DFT results

La$_2$O$_6$ScTi [I4/m, #87] / DFT-PBE / near-Fermi-level density of states (DOS, window half-width ≈ 0.4 eV) 0.349 states/eV per atom / electron spin polarization in an energy window around E$_F$ 61.65 % / maximum atom-resolved spin moment 0.455 μ_B
Au [I4/mmm], neutral C interstitial, under +1.6% of biaxial strain in the (001) plane, 27-atom cell / DFT-PBEsol / near-Fermi-level density of states (DOS, window half-width ≈ 0.4 eV) 0.323 states/eV per atom
AlNaTe$_2$ [Amm2, #38] / DFT (LDA) / near-Fermi-level density of states (DOS, window half-width ≈ 0.4 eV) 0.358 states/eV per atom
N$_3$NbTa$_2$ [P3, #143], molybdenum substituting for niobium (3-fold site), 1 in 6 / DFT-PBEsol / near-Fermi-level density of states (DOS, window half-width ≈ 0.4 eV) 0.166 states/eV per atom